Computed values

Q: What does r2SCAN give for La3Mg3Ni2 in C2/m?
A: The reflectance (450 nm) is 51 %, the reflectance (550 nm) is 57 %, the reflectance (633 nm) is 56 % and the reflectance (650 nm) is 56 %.

Q: What does r2SCAN give for La2PtGa3 in Pmm2?
A: The reflectance (450 nm) is 40 %, the reflectance (550 nm) is 43 %, the reflectance (633 nm) is 44 % and the reflectance (650 nm) is 45 %.

Q: What does r2SCAN give for Mo5W in Cmmm?
A: The reflectance (450 nm) is 60 %, the reflectance (550 nm) is 58 %, the reflectance (633 nm) is 58 % and the reflectance (650 nm) is 58 %.

Q: What does r2SCAN give for Pd2AuZn3 in P4/mmm?
A: The reflectance (450 nm) is 48 %, the reflectance (550 nm) is 64 %, the reflectance (633 nm) is 80 % and the reflectance (650 nm) is 82 %.

Q: What does r2SCAN give for ordered LaMg0.5Zn1.5 in P-3m1?
A: The reflectance (450 nm) is 59 %, the reflectance (550 nm) is 64 %, the reflectance (633 nm) is 65 % and the reflectance (650 nm) is 65 %.

Q: What does r2SCAN give for Fe4HfV in F-43m?
A: The reflectance (450 nm) is 54 %, the reflectance (550 nm) is 66 %, the reflectance (633 nm) is 62 % and the reflectance (650 nm) is 63 %.

Q: What does r2SCAN give for CaPt4Sc3 in P4/mmm?
A: The reflectance (450 nm) is 33 %, the reflectance (550 nm) is 58 %, the reflectance (633 nm) is 63 % and the reflectance (650 nm) is 64 %.

Q: What does r2SCAN+rVV10 give for Bi4In3Mg4 in Immm?
A: The reflectance (450 nm) is 62 %, the reflectance (550 nm) is 60 %, the reflectance (633 nm) is 61 % and the reflectance (650 nm) is 60 %.

Q: What does r2SCAN give for Ag3PdSr2Zn4 in P-4m2?
A: The reflectance (450 nm) is 69 %, the reflectance (550 nm) is 75 %, the reflectance (633 nm) is 79 % and the reflectance (650 nm) is 79 %.

Task: estimate the r2SCAN result for GaYZn2 in Amm2.
Answer: reflectance (450 nm) 58 %, reflectance (550 nm) 57 %, reflectance (633 nm) 56 % and reflectance (650 nm) 56 %

Q: What does r2SCAN give for Al2CoLa5 in Pbam?
A: The reflectance (450 nm) is 60 %, the reflectance (550 nm) is 58 %, the reflectance (633 nm) is 56 % and the reflectance (650 nm) is 57 %.

Q: What does r2SCAN+rVV10 give for Co2NiSe6 in C2/m?
A: The reflectance (450 nm) is 50 %, the reflectance (550 nm) is 50 %, the reflectance (633 nm) is 48 % and the reflectance (650 nm) is 48 %.

Task: estimate the r2SCAN result for Ba3Ir4Zn4 in I-43m.
Answer: reflectance (450 nm) 47 %, reflectance (550 nm) 59 %, reflectance (633 nm) 62 % and reflectance (650 nm) 63 %

Task: estimate the r2SCAN result for NaP2S6Yb in P-1.
Answer: reflectance (450 nm) 18 %, reflectance (550 nm) 16 %, reflectance (633 nm) 15 % and reflectance (650 nm) 15 %

Q: What does r2SCAN give for Ca3LaS4 in Cmmm?
A: The reflectance (450 nm) is 11 %, the reflectance (550 nm) is 8 %, the reflectance (633 nm) is 6 % and the reflectance (650 nm) is 6 %.

Q: What does r2SCAN give for Au8CaGa2 in C2/m?
A: The reflectance (450 nm) is 69 %, the reflectance (550 nm) is 72 %, the reflectance (633 nm) is 73 % and the reflectance (650 nm) is 73 %.

Task: estimate the r2SCAN result for Mg3Pd2Zn7 in R-3m.
Answer: reflectance (450 nm) 66 %, reflectance (550 nm) 72 %, reflectance (633 nm) 75 % and reflectance (650 nm) 75 %

Task: estimate the r2SCAN result for Au2La8Si in C2/m.
Answer: reflectance (450 nm) 60 %, reflectance (550 nm) 65 %, reflectance (633 nm) 65 % and reflectance (650 nm) 65 %

Task: estimate the r2SCAN result for Mn3NbTa2 in P4/mmm.
Answer: reflectance (450 nm) 62 %, reflectance (550 nm) 62 %, reflectance (633 nm) 59 % and reflectance (650 nm) 59 %

Q: What does r2SCAN give for BaRuZn3 in Pm-3m?
A: The reflectance (450 nm) is 23 %, the reflectance (550 nm) is 37 %, the reflectance (633 nm) is 36 % and the reflectance (650 nm) is 34 %.

Q: What does r2SCAN give for GeHfNi2 in P6_3/mmc?
A: The reflectance (450 nm) is 41 %, the reflectance (550 nm) is 45 %, the reflectance (633 nm) is 43 % and the reflectance (650 nm) is 41 %.

Q: What does r2SCAN give for La3Pt4Si4 in Immm?
A: The reflectance (450 nm) is 36 %, the reflectance (550 nm) is 38 %, the reflectance (633 nm) is 47 % and the reflectance (650 nm) is 48 %.

Task: estimate the r2SCAN result for B2CuPt2 in I4/mmm.
Answer: reflectance (450 nm) 53 %, reflectance (550 nm) 54 %, reflectance (633 nm) 49 % and reflectance (650 nm) 48 %

Q: What does r2SCAN give for P2Pd7SnTe2 in I4/mmm?
A: The reflectance (450 nm) is 64 %, the reflectance (550 nm) is 67 %, the reflectance (633 nm) is 69 % and the reflectance (650 nm) is 69 %.

Q: What does r2SCAN give for AgMo2Pd6 in P-6m2?
A: The reflectance (450 nm) is 61 %, the reflectance (550 nm) is 61 %, the reflectance (633 nm) is 62 % and the reflectance (650 nm) is 63 %.

Q: What does r2SCAN give for GaSb3Zr5 in P6_3/mcm?
A: The reflectance (450 nm) is 44 %, the reflectance (550 nm) is 50 %, the reflectance (633 nm) is 54 % and the reflectance (650 nm) is 54 %.

Task: estimate the r2SCAN result for LaTcNiSi2 in I-4m2.
Answer: reflectance (450 nm) 41 %, reflectance (550 nm) 42 %, reflectance (633 nm) 54 % and reflectance (650 nm) 55 %

Q: What does r2SCAN give for HfP5Y4 in I4/mmm?
A: The reflectance (450 nm) is 35 %, the reflectance (550 nm) is 37 %, the reflectance (633 nm) is 37 % and the reflectance (650 nm) is 36 %.

Q: What does r2SCAN give for PdRhZnZr in F-43m?
A: The reflectance (450 nm) is 43 %, the reflectance (550 nm) is 41 %, the reflectance (633 nm) is 39 % and the reflectance (650 nm) is 41 %.

Task: estimate the r2SCAN result for Sc4MnPt5 in P4/mmm.
Answer: reflectance (450 nm) 26 %, reflectance (550 nm) 53 %, reflectance (633 nm) 63 % and reflectance (650 nm) 64 %

Q: What does r2SCAN give for AlCuMg3PdY3 in P-6?
A: The reflectance (450 nm) is 56 %, the reflectance (550 nm) is 65 %, the reflectance (633 nm) is 62 % and the reflectance (650 nm) is 60 %.

Task: estimate the r2SCAN result for Cu2La2Zn15 in R-3m.
Answer: reflectance (450 nm) 65 %, reflectance (550 nm) 65 %, reflectance (633 nm) 62 % and reflectance (650 nm) 62 %